When N on Si's site next to Sn on Si's site in diamond cubic Si in Fd-3m (charge 0, spin 1/2, about C3v symmetry, nucleus: Si with 4 Si at 2.35 to 2.37 Å, 7.63 Å from the atom with the most spin, mean of 3 alike) is calculated with HSE06 hybrid DFT (remark: rough, as it's sensitive to the k-mesh; the isotropic part lacks core polarization), the eigenvalue of A(²⁹Si) closest to zero is -8.45 MHz, the ²⁹Si principal hyperfine coupling constant (intermediate in magnitude) is -8.63 MHz and the silicon-29 hyperfine interaction along the principal axis of strongest coupling is -9.80 MHz.